LAK on r²SCAN geometries predicts that an O atom (bonded to 2 Ga and 1 Zn; 2.83 Å from the defect) at an O vacancy holding one H (charge -1; as H on metal; the missing O was bonded to 1 In and 3 Ga; nearest metals Ga at 2.0 Å, Ga at 2.2 Å, Ga at 2.5 Å, In at 2.5 Å and In at 2.9 Å) in amorphous InGaZnO4 (remark: such values missed their lab check; a learned potential made the glass; metals trap two of the electrons, and in HSE06 such forms are almost never as stable as charge +1) has a NQCC C_Q for ¹⁷O of 4.76 MHz. LC-ωPBE-D3(BJ)/SMD//B3LYP-D4 gives the aqueous cleavage of the Si-Ge bond of SiH(GeH3)(SiH3)-GeH3 (a cluster model of SiGe) by HF (3 further explicit waters, etchant at 1 mol/L, associative path) (remark: this method missed its lab check) a Gibbs free energy of the reactant complex relative to the separated reactants at 25 °C of 26.2 kJ/mol, a ΔG of the first intermediate (adduct) vs. separated reactants at 25 °C of 89.0 kJ/mol, a G_rel(TS2) at 25 °C (Si–Ge bond rupture, isolated reactants = 0) of 121.7 kJ/mol, a G(INT2) − G(separated reactants) at 25 °C (bond broken, new group on the center) of 116.3 kJ/mol and a Gibbs energy ΔG of the post-reactive complex relative to the reactants at infinite separation (25 °C) of -13.5 kJ/mol. DFT-PBEsol gives Si at the Σ7 (321)[-111] symmetric tilt grain boundary in fcc Ir (one solute atom per 0.83 nm²) (remark: only its sign in r2SCAN was checked against measurements) a change in ideal work of separation per segregant atom, Rice-Wang thermodynamic model, segregant at its most favourable site on either fracture surface (negative if embrittling) of -1.13 eV. DFT-PBEsol gives rutile TiO2 with 2 Y for Ti and 1 O vacancy in 8 formula units (lowest arrangement found, (001) film at 0% biaxial strain, space group Imm2, the ideal rutile cell's axes a ≤ b, single domain at 0 K and fixed strain) (remark: the same calculation in r2SCAN+rVV10 missed its lab check; undoped rutile TiO2 comes out much too soft) an isotropic average of the static dielectric tensor of 35.3, an out-of-plane ε(0) of 45.3, a static κ along the a axis of 30.3, a b-axis static dielectric constant of 30.3 and a static relative permittivity along the c axis of 45.3. HSE06 at r²SCAN's lattice gives a pair made of a substitutional B dopant and a substitutional Pt dopant (BSi–PtSi) in c-silicon (charge -1, Cs symmetry, local vibrational mode: the highest of 3, mainly a stretch of Si-B) a harmonic vibrational frequency (64-site supercell, single k-point) of 730 cm-1. scalar-relativistic ωB97M-V predicts that the K–Se pair (neutral atoms, isolated) (lowest state found, head-on (180° c.m. scattering), c.m. energies) (remark: not checked against measurements) has a distance of closest approach at 1000 eV of 0.532 Å and a distance of closest approach at 3000 eV of 0.3603 Å. ωB97M-V//r²SCAN+rVV10 predicts that Hf(NMe2)4 adsorbed on hydroxylated bixbyite In2O3(111), with 3.4 bridging OH per nm² (coverage 0.56 per nm², reacted: HfC8H25N4 (with H from the surface, on In and O)) (remark: not checked against measurements; other products may be lower) has a reactive chemisorption energy, gas-phase reference (negative = exothermic) of -2.80 eV. RPBE gives Si dangling-bond defect of the Si_2O≡Si type near the interface of SiO2 on Si(001) (1.2 Å into the Si from interface 1, total charge 0, reaction: Si• + HCl → Si-Cl + H) (remark: one path at one site in one model; the released atom ends up bonded, not free; an end point may not be fully relaxed; the path dips below its start; the path dips below its end; not checked against measurements) a reaction energy of -0.95 eV. harmonic transition-state theory on rev-vdW-DF2 gives dissociation of adsorbed HN(CH3)2 into adsorbed CH3NHCH2 and an adsorbed H atom on Si-terminated MnP-type RhSi(011) (axes b < a < c) (remark: this method missed its lab check on barriers) a log10 of the forward rate constant in s⁻¹ at 200 °C of -1.0, a log10 of the forward rate constant in s⁻¹ at 300 °C of 1.3, a log10 of the forward rate constant in s⁻¹ at 400 °C of 2.9, a log10 of the site-normalized backward rate constant in s⁻¹ at unit coverages, 300 °C of 6.0 and a log10 of the reactive sticking coefficient at 300 °C of -2.4. r²SCAN + spin-orbit coupling predicts that gallium in Cmcm, No. 63 (DFT-r2SCAN optimised structure, a0 < c0 < b0) (remark: the lattice has imaginary phonons at 295 K in one or more functionals) has a ⟨vF⟩ of 16.6 ×10⁵ m/s. PBEsol ΔSCF on r²SCAN+rVV10 geometries gives a Hf atom (in C6H19HfInN3O2; bonded to O and 3 N) of the adsorbed product of the step In-O-H* + Hf(NMe2)4 → In-O-Hf(NMe2)3* + HNMe2 (earlier: InMe3 binds at O-H and loses Me as CH4, then H2O replaces the grafted group's Me with OH, releasing CH4 (twice)) on hydroxylated α-cristobalite SiO2(101) (single silanols, 4.9 OH/nm²) (0.61 nm⁻² coverage) (remark: not checked against measurements; the product may have lower forms; less sure for a transition metal in a compound) a Hf 4f7/2 core-level binding energy shift relative to hafnium bonded to 4 nitrogen atoms in gas-phase tetrakis(dimethylamido)hafnium of 1.23 eV. DFT-r2SCAN gives a pair made of a substitutional F impurity at the O site and an O vacancy (FO–VO) in m-hafnia (3-fold Hf-coordinated O site (mean distance 2.08 Å) and 3-fold Hf-coordinated O site (mean distance 2.08 Å), total magnetic moment 0 μB for q = +3 and 1 μB for q = +2) (remark: the pair isn't bound at some charges; such values missed their lab check) an E(q = +3, Req of q = +2) − E(q = +3, Req of q = +3) of 1.24 eV, a HR factor, q = +3, starting at the q = +2 geometry of 42, a 1D effective phonon energy ħΩ, charge +3, +3/+2 CCD of 25 meV, an E(q = +2, Req of q = +3) − E(q = +2, Req of q = +2) of 1.22 eV, a HR factor, q = +2, starting at the q = +3 geometry of 40 and a 1D effective phonon energy ħΩ, charge +2, +3/+2 CCD of 25 meV. optB88-vdW//rev-vdW-DF2 gives the Mo adatom on O/Mo(110) at a precoverage of 10.7 O per nm² (lateral cell area: 1.12 nm²) (remark: the same calculation in rev-vdW-DF2 missed its lab check on clean surfaces; the layer has a lower arrangement that the search missed) a formation energy against Mo(s) of 1.69 eV and a weakening of adsorption relative to the clean surface (positive if weaker) of 0.67 eV. PBEsol ΔSCF on r²SCAN geometries predicts that a pair made of a substitutional Sn impurity at the Ga site and the N self-interstitial (Sn_Ga–N_i) in wurtzite gallium(III) nitride in P6_3mc, No. 186 (charge 0, atom: Sn with 5 N at 2.05 to 2.08 Å, part of the defect) (remark: such values missed their lab check, which had only other elements) has a Sn 3d core-level binding energy shift relative to substitutional Sn on the Ga site in charge state +1 of -0.87 eV. RPBE-D3//r²SCAN+rVV10 gives atomic Br adsorbed on β-Si3N4(0001) with 6.0 NH2 and 6.0 NH per nm² (coverage 0.67 per nm²) (remark: not checked against measurements; a self-trapped state could be lower; the gap nearly closes, so it's sensitive to the cell and method) an adsorption energy (negative if bound) of -1.17 eV and an adsorption energy with respect to 1/2 Br2(g) of -0.05 eV. PBE0-D3(BJ)//ωB97X-D3(BJ) predicts that the gas-phase ion-pair dissociation e⁻ + SiHI2 → SiI2⁺ + H⁻ + e⁻ (remark: not checked against measurements) has an Eth (thermochemical, 0 K) of 10.14 eV.